DFT results

Q: What does r²SCAN give for the (010) surface of PtSbAs [Pca21]?
A: The γ_surf is 0.94 J m-2.

Task: estimate the r2SCAN+D3 result for the (103) surface plane of Ta3SeS8 [P21/m].
Answer: γ_surf 0.32 J m-2

Task: estimate the r²SCAN result for the (010) surface plane of Ho2Al [Pnma].
Answer: γ_surf 1.23 J m-2

Q: What does r2SCAN+rVV10 give for the (611) surface plane of Mg4HgCd2ZnSb16 [I222] (remark: may be polar)?
A: The γ_surf is 0.52 J m-2.

Task: estimate the r2SCAN+rVV10 result for the (01-12) surface of NF3 [P-3].
Answer: γ_surf 0.07 J m-2

Task: estimate the r²SCAN result for the (010) surface plane of K5Sr2O2 [Cmcm] (alternate slab termination).
Answer: γ_surf 0.13 J m-2

Q: What does r²SCAN give for the (111) surface plane of Bi2Sn2O7 (bismuth pyrostannate) [P212121] (remark: perhaps lowered by a distortion)?
A: The γ_surf is 1.17 J m-2.

Q: What does PBEsol give for the (150) surface plane of ScMo2C2H [Immm]?
A: The γ_surf is 2.01 J m-2.

Q: What does r²SCAN give for the (111) surface plane of K2Tl2Al3Si3O12Cl [P23]?
A: The γ_surf is 1.07 J m-2.

Q: What does r2SCAN+U give for the (011) surface of CaMnAlF7 [P2/m]?
A: The γ_surf is 0.43 J m-2.

Task: estimate the r²SCAN result for the (12-32) surface plane of β-cadmium orthotellurate.
Answer: γ_surf 1.02 J m-2

Q: What does r²SCAN give for the (112) surface of Cu6Zn6Ge [I4/mmm]?
A: The γ_surf is 1.09 J m-2.